crystal & space group & case & theory & remark & result \\
\hline
C12H12FeN10O2 & P21/c & 57Fe Mössbauer spectrum & r²SCAN+rVV10 & - & isomer shift against α-iron (Fe) 0.48 mm/s; quadrupole splitting (Fe) 1.39 mm/s; field gradient Vzz (Fe) 8.16 ×10²¹ V/m²; field gradient's asymmetry (Fe) 0.38 \\
RuFeScP2 & I-4m2 & recoil-free γ-ray resonance absorption by iron-57 & r2SCAN & - & isomer shift against α-iron (Fe) 0.34 mm/s; quadrupole splitting (Fe) -0.21 mm/s; field gradient Vzz (Fe) -1.27 ×10²¹ V/m²; field gradient's asymmetry (Fe) 0.00 \\
FeTb2LiO6 & R-3 & recoil-free γ-ray resonance absorption by iron-57 & r2SCAN & 4f moments left out & isomer shift against α-iron (Fe) -0.37 mm/s; quadrupole splitting (Fe) 0.08 mm/s; field gradient Vzz (Fe) 0.50 ×10²¹ V/m²; field gradient's asymmetry (Fe) 0.15; spin moment in atomic sphere (Fe) 2.39 μB \\
Sn2PdFeTa2 & I-42d & recoil-free γ-ray resonance absorption by iron-57 & r2SCAN & - & isomer shift against α-iron (Fe) -0.11 mm/s; quadrupole splitting (Fe) 0.14 mm/s; field gradient Vzz (Fe) 0.82 ×10²¹ V/m²; field gradient's asymmetry (Fe) 0.00 \\
ZrFeCoSi2 & I-4m2 & 57Fe Mössbauer spectrum & r2SCAN & - & isomer shift against α-iron (Fe) 0.07 mm/s; quadrupole splitting (Fe) 0.12 mm/s; field gradient Vzz (Fe) 0.73 ×10²¹ V/m²; field gradient's asymmetry (Fe) 0.00 \\
FeTeS & Pmn21 & recoil-free γ-ray resonance absorption by iron-57 & r2SCAN & - & isomer shift against α-iron (Fe) 0.41 mm/s; quadrupole splitting (Fe) -0.48 mm/s; field gradient Vzz (Fe) -2.60 ×10²¹ V/m²; field gradient's asymmetry (Fe) 0.84 \\
C13H14FeO5 & P-1 & 57Fe Mössbauer spectrum & r²SCAN+rVV10 & - & isomer shift against α-iron (Fe) -0.21 mm/s; quadrupole splitting (Fe) -1.28 mm/s; field gradient Vzz (Fe) -7.33 ×10²¹ V/m²; field gradient's asymmetry (Fe) 0.56 \\
FeLu2B6 & Pbam & recoil-free γ-ray resonance absorption by iron-57 & r2SCAN & - & isomer shift against α-iron (Fe) 0.20 mm/s; quadrupole splitting (Fe) 0.86 mm/s; field gradient Vzz (Fe) 4.65 ×10²¹ V/m²; field gradient's asymmetry (Fe) 0.84 \\
FeLiKCl4 & P21 & recoil-free γ-ray resonance absorption by iron-57 & r²SCAN+rVV10 & - & isomer shift against α-iron (Fe) 1.03 mm/s; quadrupole splitting (Fe) 2.84 mm/s; field gradient Vzz (Fe) 16.8 ×10²¹ V/m²; field gradient's asymmetry (Fe) 0.30; spin moment in atomic sphere (Fe) 3.49 μB \\
ScFeCoP2 & I-4m2 & 57Fe Mössbauer spectrum & r2SCAN & - & isomer shift against α-iron (Fe) 0.21 mm/s; quadrupole splitting (Fe) -0.26 mm/s; field gradient Vzz (Fe) -1.55 ×10²¹ V/m²; field gradient's asymmetry (Fe) 0.00 \\
Au3FeTi8 & P4/mmm & recoil-free γ-ray resonance absorption by iron-57 & r2SCAN & - & isomer shift against α-iron (Fe) -0.27 mm/s; quadrupole splitting (Fe) 0.01 mm/s; field gradient Vzz (Fe) 0.05 ×10²¹ V/m²; field gradient's asymmetry (Fe) 0.00 \\
FeZrSi2 & Pnma & recoil-free γ-ray resonance absorption by iron-57 & r2SCAN & - & isomer shift against α-iron (Fe) 0.15 mm/s; quadrupole splitting (Fe) 0.50 mm/s; field gradient Vzz (Fe) 2.71 ×10²¹ V/m²; field gradient's asymmetry (Fe) 0.82 \\